First-principles data

PtPd2Au (11-20) in No. 12, 4.2 Å film | HSE06 | DOS within ~0.2 eV of E_F: 0.862 states/eV per atom
Rb3Li2I5 (0 1 0) in No. 71, 12.2 Å film | r²SCAN+D3(BJ)-ATM | surface formation energy: 0.2 J/m2
Rh5Co (10-10) in No. 164, 4.6 Å film | PET-OMat-S (machine-learned potential) | surface formation energy: 2.3 J/m2
CaO2 (calcium peroxide) in No. 15, (0 1 0) slab, 7.1 Å film | HSE06 | computed band gap: 3.9 eV
Cu3Sn in P63/mmc | r2SCAN | DOS within ~0.4 eV of E_F: 0.269 states/eV per atom
CdZn3S2Te2 (11-20) in No. 156, 10.3 Å film | HSE06 | computed band gap: 2.3 eV
calcium titanate-type magnesium aluminate, substitutional Ta on the Al site (TaAl), 1 in 12 | r²SCAN+D3(BJ) | net μ_spin per cell: 2 μ_B | highest spin magnetic moment among all atomic sites: 0.867 μ_B
MgZr2Pt, slab model of the (110) surface, about 12 Å thick, with Cd for the outermost Mg | r2SCAN | DOS within ~0.2 eV of E_F: 0.634 states/eV per atom